ZnV2O4 [R3m], spins ferromagnetic
functional: vdW-DF2
calculated E_g: 0.00 eV

HgGaCl₄ [P1̄, no. 2], under uniaxial strain of +2.4% in the [100] direction
functional: evGW@r2SCAN
calculated E_g: 5.90 eV

TaPt₂Se₃Te₃ [P3m1, no. 156], constrained to the VPt₂Se₃Te₃ lattice
functional: HSE06+D3(BJ)
calculated E_g: 0.00 eV

InAlWO₆ [P3̄1c, no. 163]
functional: HSE12
calculated E_g: 4.50 eV